First-principles data

When a Ga atom (neighbours O at 1.81, 1.84, 1.85 and 1.94 Å; nearest metal Zn at 2.93 Å) in amorphous InGaZnO4 of low density (5.24 g/cm³) (defect-free, quenched sample 7) is calculated with r2SCAN ΔSCF (remark: not checked against measurements; a learned potential made the glass), the core-level Ga 2p binding-energy shift (relative to its element's mean in the defect-free film) is 0.07 eV.